Calculated properties

Calculations on gaseous Pt(MeCp)Me3 (name: trimethyl(methylcyclopentadienyl)platinum) with ωB97X-D3(BJ) yield a Pt partial atomic charge (Hirshfeld) of 0.49 e, a Hirshfeld charge on the MeCp ligand of -0.09 e and a Hirshfeld partial charge on each Me ligand of -0.13 e.
Calculations on gaseous PtCl2 (name: platinum dichloride) with ωB97X-D3(BJ) yield a Pt partial atomic charge (Hirshfeld) of 0.28 e, a partial charge per Cl atom (Hirshfeld) of -0.14 e, a Hirshfeld ρ$_s$(Pt) of 1.29 and an integrated spin density on each Cl atom (Hirshfeld partitioning) of 0.35.